First-principles data

a vacuum-separated HfO2 (-101) slab containing 8 cation layers and constructed from the monoclinic structure (space group P21/c) (with 3 NH3 taken up on each face per 35 Å² cell) was studied in r2SCAN+rVV10 (remark: not checked against measurements), where its surface energy σ (mean of both faces, relative to the crystal and free NH3 at 0 K) equals 0.3 J/m^2, its energy measured from the monoclinic (P21/c) bulk and a reservoir of free NH3 at 0 K equals 93.6 meV per cation and its ΔE per adsorbed NH3 with respect to the clean film (negative when adsorption is favored) equals -1.086 eV.
Within one-shot HSE06 on r2SCAN+rVV10 orbitals and geometries, a free-standing (101) film of 12 cation layers cut from polar orthorhombic (Pca21) Hf0.5Zr0.5O2 (polar axis c, Hf and Zr in alternate planes, 1×2 cell, with 1 × (O²⁻ added on the positive face and O²⁻ taken off on the negative face) per 74 Å² cell) (remark: not checked against measurements) is found to have a surface energy σ (mean of both faces) of 1.7 J/m^2, an energy above the bulk monoclinic (P21/c) polymorph of 389.9 meV per cation, an E_rel of the parent crystal (reference: bulk monoclinic P21/c) of 66.1 meV per cation, an E(film with charges on its faces) − E(bare film), per charge pair of -1.927 eV and a change in ionization potential relative to the bare film (from the bulk VBM, averaged over both surfaces) of 0.06 eV.
Within HSE06 on r2SCAN+rVV10 geometries, a slab model of the cubic ZrO2 (110) surface (Fm-3m, free-standing, 3 cation layers) (bare, held to its symmetry) (remark: not checked against measurements; keeps its phase only while its symmetry is held) is found to have a surface energy σ (mean of both faces) of 1.7 J/m^2, an energy above the bulk monoclinic (P21/c) polymorph of 1498.0 meV per cation and an unsigned vacuum potential jump ΔV_vac between opposite faces of 0.00 eV.
an unsupported w-ZnO(10-10) film (P6_3mc, 8 cation layers) (bare) was studied in PBEsol on r2SCAN+rVV10 geometries (remark: not checked against measurements), where its surface energy σ (mean of both faces) equals 1.0 J/m^2, its energy relative to bulk wurtzite (P63mc) equals 130.8 meV per cation and its unsigned vacuum potential jump ΔV_vac between opposite faces equals 0.00 eV.
Within optB88-vdW//rev-vdW-DF2, ScSi(010) surface (Cmcm, no. 63) (outer planes as cut: Sc/Si/Si/Sc at depths of 0.0/0.6/2.2/2.7 Å, axes: 4.0 × 9.9 × 3.7 Å) (remark: not checked against measurements) is found to have a surface energy σ of 1.3 J/m^2.
Within one-shot HSE06 on r2SCAN+rVV10 orbitals and geometries, a free-standing (100) film of 5 cation layers cut from rock salt (Fm-3m) GaN (bare) (remark: not checked against measurements) is found to have a surface energy σ (mean of both faces) of 1.0 J/m^2, an energy relative to bulk wurtzite (P63mc) of 1199.2 meV per cation and an energy of the crystal that it was cut from relative to the bulk wurtzite (P63mc) phase of 971.7 meV per cation.
Within rev-vdW-DF2, RhSi(102) surface (Pnma, no. 62) (outer planes as cut: Rh/Rh/Si/Rh at depths of 0.0/0.5/1.1/1.4 Å, axes: 5.6 × 3.1 × 6.4 Å) (remark: not checked against measurements) is found to have a surface energy σ (at mid-range chemical potentials) of 2.4 J/m^2, a surface energy σ (Si-poor limit) of 2.2 J/m^2 and a surface energy σ (Si-rich limit) of 2.6 J/m^2.
Within one-shot HSE06 on r2SCAN+rVV10 orbitals and geometries, an unsupported (001) slab of rutile TiO2 (space group P42/mnm) containing 3 cation layers (bare, held to its symmetry) (remark: not checked against measurements; keeps its phase only while its symmetry is held) is found to have a surface energy σ (mean of both faces) of 2.2 J/m^2.
The (20-21) surface of VSi2 (P6222) (outer planes as cut: VSi2/Si/VSi/VSi2 at depths of 0.0/0.6/0.7/1.3 Å) was studied in RPBE//rev-vdW-DF2 (remark: not checked against measurements), where its surface energy σ equals 2.1 J/m^2.
Within rev-vdW-DF2, Mo5Si3(100) surface (I4/mcm, no. 140) (outer planes as cut: Mo2/Si2/Mo2/Mo2 at depths of 0.0/0.9/1.4/1.9 Å, axes: 9.7 × 9.7 × 4.9 Å) (remark: not checked against measurements) is found to have a surface energy σ (at mid-range chemical potentials) of 3.2 J/m^2, a surface energy σ (Si-poor limit) of 3.2 J/m^2 and a surface energy σ (Si-rich limit) of 3.2 J/m^2.
Pd2Si(20-21) surface (P-62m, no. 189) (outer planes as cut: Si/Pd/Pd/Pd at depths of 0.0/0.1/0.7/1.4 Å) was studied in rev-vdW-DF2 (remark: not checked against measurements; the surface reconstructs far from this termination), where its surface energy σ (at mid-range chemical potentials) equals 1.8 J/m^2, its surface energy σ (Si-poor limit) equals 1.8 J/m^2 and its surface energy σ (Si-rich limit) equals 1.7 J/m^2.
The (001) surface of IrSi (Pnma) (outer planes as cut: Si/Ir/Ir/Si at depths of 0.0/0.9/1.4/2.3 Å, axes: 5.6 × 3.3 × 6.3 Å) was studied in rev-vdW-DF2 (remark: not checked against measurements), where its surface energy σ equals 2.4 J/m^2.
Within one-shot HSE06 on r2SCAN+rVV10 orbitals and geometries, a free-standing (01-12) film of 8 cation layers cut from α (corundum, R-3c) Al2O3 (indexed on a 4.8 × 4.8 × 13.0 Å cell, with 1 NH3 taken up on each face per 24 Å² cell) (remark: not checked against measurements) is found to have a surface energy σ (mean of both faces, relative to the crystal and free NH3 at 0 K) of 0.9 J/m^2, a 0 K formation energy E_f relative to bulk corundum (R-3c) and NH3(g) of 179.8 meV per cation and a ΔE per adsorbed NH3 with respect to the clean film (negative when adsorption is favored) of -1.295 eV.